First-principles data

r2SCAN ΔSCF on r2SCAN+rVV10 geometries predicts that an S atom (in C2H5S; bonded to C, and to 2 Zr of the surface) of the adsorbed product of the step OH* + EtSH → SEt* + H2O on (-111)-oriented monoclinic ZrO<sub>2</sub> after surface hydroxylation (4.5 × 10¹⁴ OH/cm² in bridging sites) (θ = 0.75 nm⁻²) (remark: its lab check passed, but had no case like this; the product may have lower forms) has an E<sub>B</sub>(S 2p3/2) (adsorbate-free surface E<sub>vac</sub> = 0, calibrated to one experimental line) of 166.02 eV.